With r2SCAN meta-GGA, we obtain for the ordered AlP0.2As0.8(1 0 0) surface (Imm2, #44) (slab thickness = 4.0 Å) (remark: doubtful: it includes the strain energy of another functional's geometry) a γ_surf of 0.7 J/m^2.
Calculations on the In2GaAlSb4(0 1 0) surface (Cm, #8) (slab thickness = 4.5 Å) with PW91 (remark: doubtful: it includes the strain energy of another functional's geometry) yield a γ_surf of 0.4 J/m^2.
Calculations on the ordered Hf0.5Zr0.5O2(1 0 0) surface (Pmmn, #59) (slab thickness = 7.2 Å) with GGA-PBE yield a γ_surf of 0.9 J/m^2.
With GGA-PBEsol, we obtain for the RuAuGe2(1 0 0) surface (Pmn2_1, #31) (slab thickness = 5.5 Å) a γ_surf of 1.4 J/m^2.
Calculations on the (010) surface of AgTlSe (Pnma) (6.9 Å film) with GGA-PBEsol yield a γ_surf of 0.3 J/m^2.
Calculations on the (10-10) surface of TaN (P63/mmc) (5.0 Å film) with GGA-PBE (remark: doubtful: it includes the strain energy of another functional's geometry) yield a γ_surf of 2.3 J/m^2.
Calculations on the ordered Ga0.6Al0.4As(0 1 0) surface (Cm, #8) (slab thickness = 4.0 Å) with GGA-PBEsol yield a γ_surf of 0.6 J/m^2.
Calculations on the lanthanum copper oxyselenide(1 0 0) surface (P4/nmm, #129) (slab thickness = 8.1 Å) with SevenNet-0 (machine-learned potential) yield a γ_surf of 0.6 J/m^2.
Calculations on the aluminum niobate(0 1 0) surface (Pbcn, #60) (slab thickness = 5.6 Å) with r2SCAN+D3(BJ) (remark: doubtful: it includes the strain energy of another functional's geometry) yield a γ_surf of 1.1 J/m^2.
Calculations on the (100) surface of AgLiS (Cmcm) (9.0 Å film) with PBE+D3(BJ) (remark: doubtful: it includes the strain energy of another functional's geometry) yield a γ_surf of 0.6 J/m^2.
With GGA-PBE, we obtain for the Ag3Pd(1 1 1) surface (Pm-3m, #221) (slab thickness = 9.4 Å) a γ_surf of 0.9 J/m^2.
With GGA-PBE, we obtain for the RuFe2(1 0 0) surface (Fmmm, #69) (slab thickness = 5.7 Å) a γ_surf of 2.5 J/m^2.
Calculations on the rock-salt lead selenide(1 1 0) surface (slab thickness = 14.9 Å) with DFT-LDA yield a γ_surf of 0.5 J/m^2.
With GGA-PBEsol, we obtain for the ordered W0.5Mo0.5Si2(1 1 0) surface (Cmme, #67) (slab thickness = 5.9 Å) a γ_surf of 2.8 J/m^2.
Calculations on the NiAs-type nickel(II) sulfide(10-10) surface (slab thickness = 14.9 Å) with GGA-PBE yield a γ_surf of 0.5 J/m^2.
Calculations on the Ti3CN2(0 0 1) surface (Immm, #71) (slab thickness = 18.2 Å) with WC (remark: doubtful: it includes the strain energy of another functional's geometry) yield a γ_surf of 3.0 J/m^2.
Calculations on the lithium tantalate(0 1 0) surface (Cmcm, #63) (slab thickness = 3.8 Å) with GGA-PBE yield a γ_surf of 3.1 J/m^2.
With PBE+D3(BJ), we obtain for the Ag2InAlSe4(1 0 0) surface (I-4, #82) (slab thickness = 15.0 Å) (remark: doubtful: it includes the strain energy of another functional's geometry) a γ_surf of 0.8 J/m^2.
Calculations on the TaTiSi2(1 0 0) surface (Cmmm, #65) (slab thickness = 8.9 Å) with GGA-PBE yield a γ_surf of 2.0 J/m^2.
Calculations on the 2H-aluminum phosphide(10-10) surface (slab thickness = 13.5 Å) with rSCAN (remark: doubtful: it includes the strain energy of another functional's geometry) yield a γ_surf of 0.9 J/m^2.
With GGA-PBEsol, we obtain for the (100) surface of Nb2CN (Imm2) (6.0 Å film) a γ_surf of 3.0 J/m^2.
Calculations on the L12 Pt3Zn(1 1 1) surface (Pm-3m, #221) (slab thickness = 8.9 Å) with PET-OMat-S (machine-learned potential) yield a γ_surf of 1.3 J/m^2.
Calculations on the SrSnP(1 0 0) surface (P4/nmm, #129) (slab thickness = 4.3 Å) with r2SCAN meta-GGA (remark: doubtful: it includes the strain energy of another functional's geometry) yield a γ_surf of 0.7 J/m^2.
Calculations on the MoPt2(0 0 1) surface (Immm, #71) (slab thickness = 4.1 Å) with PET-OMat-S (machine-learned potential) yield a γ_surf of 2.3 J/m^2.